Computed values

- orthorhombic KCuTiSe2S in Cmcm, no. 63: hybrid DFT (HSE06) theoretical band-gap energy 0.38 eV
- trigonal Sr2CaO3 in P-3m1, no. 164: hybrid DFT (HSE06) theoretical band-gap energy 4.87 eV
- triclinic KIn3CrMo11S12 in P1, no. 1: hybrid DFT (HSE06) theoretical band-gap energy 0.42 eV
- cubic K2HgTe in Fm-3m, no. 225: r2SCAN+rVV10 theoretical band-gap energy 2.16 eV